First-principles data

formula	case	method	remark	weakening of adsorption relative to the clean surface (positive if weaker) [eV]
atomic H adsorbed on Ir(211) precovered with 1.6 (MeCp) per nm²	surface cell area 1.82 nm²	r²SCAN+rVV10//rev-vdW-DF2	the same calculation in rev-vdW-DF2 missed its lab check on clean surfaces; the clean surface's cell may differ in width	0.01